DFT results

Within PET-MAD-S 1.6 (machine-learned potential), rhombohedral Zr<sub>2</sub>CSe (R-3m, no. 166) is found to have a lowest Γ-point phonon frequency excluding acoustic modes (imaginary reported as negative) of 157.0 cm⁻¹.